Simulation summary

The (110) surface of HfTiSi4 (F222) (6.3 Å film) was studied in PBEsol, where its electron affinity χ equals 4.1 eV.

Within PW91, the (100) LaO8Si2Ta surface (I-4m2) (6.9 Å slab) is found to have an electron affinity χ of 4.0 eV.

Within LDA, the (010) As2Ga5P2Sb surface (Cm) (6.0 Å slab) is found to have an electron affinity χ of 5.0 eV.

Within r2SCAN, an ultrathin sheet of GaSe is found to have an electron affinity χ of 3.6 eV.